Crystal, Space group, System, Theory, Peak τ-scaled power factor σS²/τ at 300 K [×10¹⁰ W/(m K² s)], Peak τ-scaled power factor σS²/τ at 600 K [×10¹⁰ W/(m K² s)], Peak τ-scaled power factor σS²/τ at 900 K [×10¹⁰ W/(m K² s)]
tetragonal PbTiO3, P4mm, electrons, HSE06+SOC, 13, 24, 34